Computed values

amorphous Ge38S53.3Te8.7 was studied in HSE06 hybrid DFT (remark: a learned potential made the glass), where its calculated E_gap (excl. tail states) equals 2.274 eV.